At the r2SCAN+rVV10 level, the etch step (*Ge)3GeCl + Cl(g) → (*Ge)2GeCl2 + *Ge• (Cl• breaking the Ge-Ge back bond) on Ge(111) terminated with one H per outermost Ge atom (surface unit cell of 1.25 nm²) (remark: not checked against measurements; its electronic state is in doubt; without the halogen atom's spin-orbit coupling) shows a reaction energy from the separated reactants to the product, at the best site found of -1.23 eV.